AlN, Hf_Al–Hf_Al complex, charge -1, spin 1/2, about Cs symmetry, nucleus: Al with 4 N at 1.80 to 1.90 Å, 3.2 Å from the atom with the most spin, mean of 2 alike by HSE06 (remark: the isotropic part lacks core polarization) -> aluminum-27 A-tensor principal value closest to zero 14.4 MHz, ²⁷Al principal hyperfine constant A_ii (middle in magnitude) 14.7 MHz, largest-magnitude principal value of the ²⁷Al hyperfine tensor 18.0 MHz